According to PBEsol on rescaled r²SCAN geometries, a free-standing 1.12 nm thick (111) film of RuAl [Pm-3m] (13 atomic layers, both faces Al-terminated, with 6.5 O atoms/nm² adsorbed in an ordered layer on the top face) (remark: not checked against measurements) has a surface binding energy per adsorbed O atom with respect to ½ O2 (negative if favourable, not ZPE-corrected) of -2.73 eV.